First-principles data

According to r2SCAN+rVV10, (cyclopentadienyl)tris(dimethylamido)hafnium adsorbed on a full inhibitor layer of methanethiol (bound by MeSH → CH3S* + ½ H2; 8.1 per nm²) on bare W(110) surface (lateral cell area: 1.48 nm²) has a shortest H(molecule)–H(inhibitor) distance of 2.19 Å, a z(Hf, precursor) − z(top heavy atom, undisturbed layer) of 4.1 Å and a net Bader charge on the adsorbed molecule of 0.00 e.

According to r2SCAN+rVV10, (cyclopentadienyl)tris(dimethylamido)hafnium adsorbed on a full inhibitor layer of N,N-dimethylaniline (bound by PhNMe2 → C8H10N* + ½ H2; 1.9 per nm²) on bare Ru(0001) surface (lateral cell area: 1.57 nm²) has a shortest H(molecule)–H(inhibitor) distance of 2.02 Å, a z(Hf, precursor) − z(top heavy atom, undisturbed layer) of 3.1 Å and a net Bader charge on the adsorbed molecule of -0.01 e.